DFT results

| formula | space group | case | method | surface energy σ [J/m^2] |
|---|---|---|---|---|
| (112̄0) trigonal GaAl₃As₃Sb surface | No. 156 | 4.1 Å thick film | r2SCAN meta-GGA | 0.55 |